First-principles data

[r2SCAN] CdTl6Sb (cadmium thallium antimonide) (No. 225): mean atomic volume = 29 Å³ per atom
[r2SCAN+rVV10] RbBaP (rubidium barium phosphide) (No. 216): mean atomic volume = 39 Å³ per atom
[r2SCAN] NiScAsH (No. 129): mean atomic volume = 12 Å³ per atom
[r2SCAN] Rh2Al2Si (P-3m1): mean atomic volume = 15 Å³ per atom
[vdW-DF-cx] NaSn2Sb2 (sodium tin antimonide) (No. 166): mean atomic volume = 30 Å³ per atom
[r2SCAN] Li15Cu8Sn6 intermetallic (No. 166): mean atomic volume = 15 Å³ per atom
[r2SCAN] ZrSn2S6 (P-31m): mean atomic volume = 25 Å³ per atom
[r2SCAN] Li3Hg3Nb2O4 (P-3m1): mean atomic volume = 13 Å³ per atom